## Ge3Sb4O12 (I-43d, cubic), electron transport
r²SCAN + spin-orbit coupling results
(S²σ/τ)_max at room temperature: 20 ×10¹⁰ W/(m K² s)
(S²σ/τ)_max at T = 600 K: 29 ×10¹⁰ W/(m K² s)
(S²σ/τ)_max at T = 900 K: 31 ×10¹⁰ W/(m K² s)

## CaPb3 (Pm-3m, cubic), p-type carriers
r²SCAN + spin-orbit coupling results
remark: The undoped crystal's own electrons and holes change the coefficient by 10 μV/K or more up to 10²⁰ per cm³ at 300 K, up to 10²¹ at 600 K and up to 10²¹ at 900 K, and the second set's often at heavier doping and lower temperature too. Those values, of which some even have their sign reversed, hang on the overlap, and on giving electrons and holes the same relaxation time. r2SCAN can close a real gap. HSE06 gives these bands no gap
(S²σ/τ)_max at room temperature: 1.9 ×10¹⁰ W/(m K² s)
(S²σ/τ)_max at T = 600 K: 5.5 ×10¹⁰ W/(m K² s)
(S²σ/τ)_max at T = 900 K: 5.6 ×10¹⁰ W/(m K² s)

## YTa3O9 (P2_1/m, monoclinic), electron transport
HSE06 + spin-orbit coupling results
(S²σ/τ)_max at room temperature: 9.7 ×10¹⁰ W/(m K² s)
(S²σ/τ)_max at T = 600 K: 21 ×10¹⁰ W/(m K² s)
(S²σ/τ)_max at T = 900 K: 30 ×10¹⁰ W/(m K² s)

## SrCaGa4O8 (Imm2), electrons
HSE06 + spin-orbit coupling results
(S²σ/τ)_max at room temperature: 2.5 ×10¹⁰ W/(m K² s)
(S²σ/τ)_max at T = 600 K: 7.0 ×10¹⁰ W/(m K² s)
(S²σ/τ)_max at T = 900 K: 13 ×10¹⁰ W/(m K² s)

## BaYF5 (C2/c, monoclinic), electron transport
r²SCAN + spin-orbit coupling results
(S²σ/τ)_max at room temperature: 16 ×10¹⁰ W/(m K² s)
(S²σ/τ)_max at T = 600 K: 25 ×10¹⁰ W/(m K² s)
(S²σ/τ)_max at T = 900 K: 27 ×10¹⁰ W/(m K² s)

## Sr4GaTaO8 (Cmmm, orthorhombic), electron transport
HSE06 + spin-orbit coupling results
peak τ-scaled power factor σS²/τ at room temperature under the constraint abs(S) ≥ 100 μV K⁻¹: 6.1 ×10¹⁰ W/(m K² s)

## RbErO2 (R-3m), electrons
r²SCAN + spin-orbit coupling results
(S²σ/τ)_max at room temperature: 11 ×10¹⁰ W/(m K² s)
(S²σ/τ)_max at T = 600 K: 30 ×10¹⁰ W/(m K² s)
(S²σ/τ)_max at T = 900 K: 57 ×10¹⁰ W/(m K² s)

## melilite-type Na2ZnV2O7, electron transport
r²SCAN + spin-orbit coupling results
remark: The electrons are so heavy that they may hop rather than move in bands, which the calculation assumes
(S²σ/τ)_max at room temperature: 6.9 ×10¹⁰ W/(m K² s)
(S²σ/τ)_max at T = 600 K: 5.8 ×10¹⁰ W/(m K² s)
(S²σ/τ)_max at T = 900 K: 5.2 ×10¹⁰ W/(m K² s)

## In2Sn3S7 (P21/m), holes
HSE06 + spin-orbit coupling results
(S²σ/τ)_max at room temperature: 4.7 ×10¹⁰ W/(m K² s)
(S²σ/τ)_max at T = 600 K: 8.3 ×10¹⁰ W/(m K² s)
(S²σ/τ)_max at T = 900 K: 12 ×10¹⁰ W/(m K² s)

## InAlS3 (Cmc21), holes
r²SCAN + spin-orbit coupling results
(S²σ/τ)_max at room temperature: 22 ×10¹⁰ W/(m K² s)
(S²σ/τ)_max at T = 600 K: 40 ×10¹⁰ W/(m K² s)
(S²σ/τ)_max at T = 900 K: 54 ×10¹⁰ W/(m K² s)

## RbGeIO6 (P312), electrons
r²SCAN + spin-orbit coupling results
(S²σ/τ)_max at room temperature: 3.5 ×10¹⁰ W/(m K² s)
(S²σ/τ)_max at T = 600 K: 9.5 ×10¹⁰ W/(m K² s)
(S²σ/τ)_max at T = 900 K: 16 ×10¹⁰ W/(m K² s)

## Y4Ti3O12 (P-1, triclinic), p-type carriers
r²SCAN + spin-orbit coupling results
(S²σ/τ)_max at room temperature: 5.6 ×10¹⁰ W/(m K² s)
(S²σ/τ)_max at T = 600 K: 7.2 ×10¹⁰ W/(m K² s)
(S²σ/τ)_max at T = 900 K: 7.0 ×10¹⁰ W/(m K² s)

## WO3 (Im-3, cubic), electron transport
HSE06 + spin-orbit coupling results
(S²σ/τ)_max at room temperature: 22 ×10¹⁰ W/(m K² s)
(S²σ/τ)_max at T = 600 K: 59 ×10¹⁰ W/(m K² s)
(S²σ/τ)_max at T = 900 K: 96 ×10¹⁰ W/(m K² s)

## half-Heusler ScPtBi, p-type carriers
r²SCAN + spin-orbit coupling results
remark: The undoped crystal's own electrons and holes change the coefficient by 10 μV/K or more up to 10¹⁹ per cm³ at 300 K, up to 10²⁰ at 600 K and up to 10²⁰ at 900 K, and the second set's often at heavier doping and lower temperature too. Those values, of which some even have their sign reversed, hang on the gap, and on giving electrons and holes the same relaxation time. HSE06 gives these bands no gap
(S²σ/τ)_max at room temperature: 4.0 ×10¹⁰ W/(m K² s)
(S²σ/τ)_max at T = 600 K: 11 ×10¹⁰ W/(m K² s)
(S²σ/τ)_max at T = 900 K: 24 ×10¹⁰ W/(m K² s)

## Cu2CdSnTe2Se2 (Fmm2, orthorhombic), electron transport
HSE06 + spin-orbit coupling results
(S²σ/τ)_max at room temperature: 2.7 ×10¹⁰ W/(m K² s)
(S²σ/τ)_max at T = 600 K: 7.7 ×10¹⁰ W/(m K² s)
(S²σ/τ)_max at T = 900 K: 14 ×10¹⁰ W/(m K² s)

## InGeTaO6 (P-31c), electrons
r²SCAN + spin-orbit coupling results
(S²σ/τ)_max at room temperature: 8.3 ×10¹⁰ W/(m K² s)
(S²σ/τ)_max at T = 600 K: 26 ×10¹⁰ W/(m K² s)
(S²σ/τ)_max at T = 900 K: 40 ×10¹⁰ W/(m K² s)

## TmBi2O4Br (P4/mmm, tetragonal), p-type carriers
r²SCAN + spin-orbit coupling results
peak τ-scaled power factor σS²/τ at room temperature under the constraint abs(S) ≥ 100 μV K⁻¹: 13 ×10¹⁰ W/(m K² s)

## AgZn2GaO4 (I-42m, tetragonal), electron transport
HSE06 + spin-orbit coupling results
(S²σ/τ)_max at room temperature: 2.0 ×10¹⁰ W/(m K² s)
(S²σ/τ)_max at T = 600 K: 5.7 ×10¹⁰ W/(m K² s)
(S²σ/τ)_max at T = 900 K: 10 ×10¹⁰ W/(m K² s)

## normal spinel MgIn2S4, p-type carriers
r²SCAN + spin-orbit coupling results
(S²σ/τ)_max at room temperature: 43 ×10¹⁰ W/(m K² s)
(S²σ/τ)_max at T = 600 K: 58 ×10¹⁰ W/(m K² s)
(S²σ/τ)_max at T = 900 K: 64 ×10¹⁰ W/(m K² s)

## Pb3TiO6 (Cmc2_1, orthorhombic), p-type carriers
r²SCAN + spin-orbit coupling results
remark: The undoped crystal's own electrons and holes change the coefficient by 10 μV/K or more up to 10¹⁸ per cm³ at 900 K, and the second set's often at heavier doping and lower temperature too. Those values hang on the gap, and on giving electrons and holes the same relaxation time. r2SCAN usually makes a gap too narrow. HSE06 gives these bands a gap of 1.93 eV
(S²σ/τ)_max at room temperature: 12 ×10¹⁰ W/(m K² s)
(S²σ/τ)_max at T = 600 K: 16 ×10¹⁰ W/(m K² s)
(S²σ/τ)_max at T = 900 K: 17 ×10¹⁰ W/(m K² s)

## LaMgAuP2 (P3m1, trigonal), p-type carriers
r²SCAN + spin-orbit coupling results
remark: The undoped crystal's own electrons and holes change the coefficient by 10 μV/K or more up to 10¹⁸ per cm³ at 600 K and up to 10¹⁹ at 900 K, and the second set's often at heavier doping and lower temperature too. Those values hang on the gap, and on giving electrons and holes the same relaxation time. r2SCAN usually makes a gap too narrow. HSE06 gives these bands a gap of 0.81 eV
(S²σ/τ)_max at room temperature: 5.8 ×10¹⁰ W/(m K² s)
(S²σ/τ)_max at T = 600 K: 17 ×10¹⁰ W/(m K² s)
(S²σ/τ)_max at T = 900 K: 30 ×10¹⁰ W/(m K² s)

## HfP2S6 (Fdd2, orthorhombic), electron transport
HSE06 + spin-orbit coupling results
(S²σ/τ)_max at room temperature: 9.4 ×10¹⁰ W/(m K² s)
(S²σ/τ)_max at T = 600 K: 13 ×10¹⁰ W/(m K² s)
(S²σ/τ)_max at T = 900 K: 13 ×10¹⁰ W/(m K² s)

## AgScCr2O8·2H2O (P-1, triclinic), electron transport
HSE06 + spin-orbit coupling results
(S²σ/τ)_max at room temperature: 13 ×10¹⁰ W/(m K² s)
(S²σ/τ)_max at T = 600 K: 16 ×10¹⁰ W/(m K² s)
(S²σ/τ)_max at T = 900 K: 17 ×10¹⁰ W/(m K² s)

## SrBiGaO5 (C2/c), electrons
HSE06 + spin-orbit coupling results
(S²σ/τ)_max at room temperature: 2.5 ×10¹⁰ W/(m K² s)
(S²σ/τ)_max at T = 600 K: 6.8 ×10¹⁰ W/(m K² s)
(S²σ/τ)_max at T = 900 K: 12 ×10¹⁰ W/(m K² s)

## Y4Al4O11 (Pm, monoclinic), electron transport
r²SCAN + spin-orbit coupling results
(S²σ/τ)_max at room temperature: 7.1 ×10¹⁰ W/(m K² s)
(S²σ/τ)_max at T = 600 K: 14 ×10¹⁰ W/(m K² s)
(S²σ/τ)_max at T = 900 K: 18 ×10¹⁰ W/(m K² s)

## Ca2MgSbN (P4/mmm, tetragonal), p-type carriers
r²SCAN + spin-orbit coupling results
remark: The undoped crystal's own electrons and holes change the coefficient by 10 μV/K or more up to 10¹⁹ per cm³ at 300 K, up to 10¹⁹ at 600 K and up to 10²⁰ at 900 K, and the second set's often at heavier doping and lower temperature too. Those values hang on the gap, and on giving electrons and holes the same relaxation time. r2SCAN usually makes a gap too narrow. HSE06 gives these bands a gap of 0.05 eV
peak τ-scaled power factor σS²/τ at 600 K under the constraint abs(S) ≥ 100 μV K⁻¹: 8.6 ×10¹⁰ W/(m K² s)
peak τ-scaled power factor σS²/τ at 900 K under the constraint abs(S) ≥ 100 μV K⁻¹: 15 ×10¹⁰ W/(m K² s)

## hexagonal elpasolite Cs2NaAlF6 (R-3m), electrons
r²SCAN + spin-orbit coupling results
(S²σ/τ)_max at room temperature: 2.8 ×10¹⁰ W/(m K² s)
(S²σ/τ)_max at T = 600 K: 7.8 ×10¹⁰ W/(m K² s)
(S²σ/τ)_max at T = 900 K: 14 ×10¹⁰ W/(m K² s)

## SrSi6N8 (Imm2, orthorhombic), electron transport
HSE06 + spin-orbit coupling results
(S²σ/τ)_max at room temperature: 6.3 ×10¹⁰ W/(m K² s)
(S²σ/τ)_max at T = 600 K: 15 ×10¹⁰ W/(m K² s)
(S²σ/τ)_max at T = 900 K: 21 ×10¹⁰ W/(m K² s)

## GaGeO3 (P-31m, trigonal), electron transport
r²SCAN + spin-orbit coupling results
(S²σ/τ)_max at room temperature: 2.3 ×10¹⁰ W/(m K² s)
(S²σ/τ)_max at T = 600 K: 6.2 ×10¹⁰ W/(m K² s)
(S²σ/τ)_max at T = 900 K: 11 ×10¹⁰ W/(m K² s)

## 2H-GaAs, electron transport
r²SCAN + spin-orbit coupling results
(S²σ/τ)_max at room temperature: 18 ×10¹⁰ W/(m K² s)
(S²σ/τ)_max at T = 600 K: 62 ×10¹⁰ W/(m K² s)
(S²σ/τ)_max at T = 900 K: 120 ×10¹⁰ W/(m K² s)

## K3NO4 (Pnma, orthorhombic), electron transport
r²SCAN + spin-orbit coupling results
(S²σ/τ)_max at room temperature: 3.1 ×10¹⁰ W/(m K² s)
(S²σ/τ)_max at T = 600 K: 8.5 ×10¹⁰ W/(m K² s)
(S²σ/τ)_max at T = 900 K: 14 ×10¹⁰ W/(m K² s)

## Pb2Ti3O8 (C2/m, monoclinic), electron transport
HSE06 + spin-orbit coupling results
peak τ-scaled power factor σS²/τ at room temperature under the constraint abs(S) ≥ 100 μV K⁻¹: 5.1 ×10¹⁰ W/(m K² s)